PBEsol gives tetragonal HfSi5N8 (I-4, #82) a calculated electronic band gap of 3.37 eV. HSE06@PBE gives hexagonal SiP2O7 (silicon pyrophosphate) (P6_3/m, #176) (-1.5% biaxial strain in the (0001) plane) a calculated electronic band gap of 8.24 eV.